First-principles data

r²SCAN + T-matrix and Boltzmann transport predicts that Mo on Al's site in wurtzite AlN (P63mc) (charge -1, 4 unpaired electrons, no free-carrier scattering, 1e20 defects/cm³, averaged over directions) (remark: this method missed its lab check on dopants that give free carriers; the defect's scattering is probably a little low; leaves out scattering by the defect's spin or reorientation; rough, as an atom is too loosely held to be harmonic) has a lattice thermal conductivity at 200 K of 125 W/(m K), a lattice thermal conductivity at 400 K of 87.9 W/(m K) and a lattice thermal conductivity at 600 K of 67.2 W/(m K).
ωB97X-D3(BJ) predicts that gaseous TeH(OtBu) (name: (tert-butoxo)hydridotellurium) has a Te-H distance (center to ligand) of 1.662 Å, a Te-O distance of 1.950 Å and a H-Te-O angle of 96 degrees.
r2SCAN gives a Ga atom (bonded to 5 O; to 4 O without the defect; 3.93 Å from the defect) at an O vacancy (charge +2; the missing O was bonded to 3 Ga; nearest metals Ga at 1.9 Å, Ga at 2.1 Å, Ga at 2.4 Å, Ga at 3.5 Å and Ga at 3.5 Å) in Ga2O3 in the amorphous phase (remark: such values missed their lab check; a learned potential made the glass) a quadrupole coupling C_Q of ⁷¹Ga of 8.2 MHz and a field-gradient asymmetry η of 0.54.
HSE06 gives a zinc vacancy next to a phosphorus substitutional on tellurium in cubic ZnTe (lowest-energy configuration for each charge state) (remark: the pair may not be bound; not checked against measurements) a transition level above valence band (-2/-3) of 1.69 eV, a pressure coefficient of the transition level's height above the valence band (-2/-3) of -29 meV/GPa and a pressure coefficient of the transition level's depth below the conduction band (-2/-3) of 138 meV/GPa.
PBEsol ΔSCF on r²SCAN+rVV10 geometries predicts that an N atom (bonded to 2 H and C, and to Si of the surface) of intact adsorbed aniline on bare Si0.5Ge0.5(100), with buckled dimers (p(2×2)) (coverage 0.82 per nm²) (remark: not checked against measurements; one random arrangement of the alloy) has a core-level N 1s binding-energy shift (relative to N bonded to 2 H and C in gaseous aniline) of 0.90 eV.
r²SCAN+rVV10//rev-vdW-DF2 predicts that CH3OH(ads) → CH2OH(ads) + H(ads) on Mo(110) at a CO precoverage of 7.1 nm⁻² (surface cell area 1.12 nm²) (remark: not checked against measurements) has a reaction energy (each species adsorbed separately) of -0.15 eV.
RPBE//rev-vdW-DF2 predicts that the reaction AlCpI2* → AlCpI* + I* on Al-terminated D023-ZrAl3(110) (remark: this method puts whole depositions too far uphill) has a reaction energy (each species adsorbed separately) of -0.44 eV.
r2SCAN gives La on Al's site next to interstitial O in α-Al2O3 (R-3c) (charge -2) (remark: such values missed their lab check) an initial-state O 1s binding-energy shift from the perfect crystal (one atom 3.8 Å from the defect's centre) of -1.96 eV, an initial-state O 1s binding-energy shift from the perfect crystal (one atom 4.0 Å from the defect's centre) of -1.09 eV, an initial-state O 1s binding-energy shift from the perfect crystal (one atom 4.3 Å from the defect's centre) of -0.77 eV, an initial-state O 1s binding-energy shift from the perfect crystal (one atom 5.0 Å from the defect's centre) of -0.82 eV and an initial-state O 1s binding-energy shift from the perfect crystal (one atom 5.5 Å from the defect's centre) of -1.01 eV.
HSE06 predicts that a nitrogen substitutional on oxygen next to a nitrogen substitutional on oxygen in monoclinic HfO2 (lowest-energy configuration for each charge state) (remark: an unsure charge correction; not checked against measurements) has a pressure coefficient of the transition level's height above the valence band (+4/+3) of -26 meV/GPa and a pressure coefficient of the transition level's depth below the conduction band (+4/+3) of 27 meV/GPa.
rev-vdW-DF2 predicts that diffusion of subsurface O toward the W(110) surface (oxygen overlayer of 10.5 atoms/nm² (6 per cell), most loosely bound atom migrating from its most stable interstitial site in the top 2.15 Å to its most stable adsorption site, others left adsorbed) (remark: not checked against measurements; the saddle leads to a state with another adatom moved; not the effective barrier, as the route passes a lower minimum that would trap the atom) has an energy of the saddle point relative to the starting site (without zero-point energy) of 0.05 eV.
r²SCAN+rVV10 predicts that a C atom (bonded to 3 H and N; one of 8 alike) of intact adsorbed Sn(NMe2)4 on dehydrated a-SiO2 (strained, exposed Si sites, 1.4 free OH nm⁻²) (coverage 0.69 × 10¹⁴ cm⁻²) (remark: one small patch, and a learned potential made the glass; the surface is metastable, as it has a lower form) has a shortest bond length C-H of 1.08 Å, a longest bond length C-H of 1.09 Å, a bond length C-N of 1.49 Å and a height above the adsorbate-free surface's top heavy atom of 1.1 Å.
PBE0-D3(BJ)//ωB97X-D3(BJ) gives the gas-phase dissociative electron attachment e⁻ + Te(NH2)(OtBu) → Te(OtBu)⁻ + NH2 (remark: not checked against measurements) a thermochemical threshold energy at 0 K of 0.58 eV.